DFT results

SiCl<sub>2</sub> on clean Ir(111), 0.98 intact molecules per nm² by rev-vdW-DF2 (remark: at best metastable, as a reacted form is lower in r2SCAN+rVV10) -> shortest bond from adsorbate Si to surface Ir 2.32 Å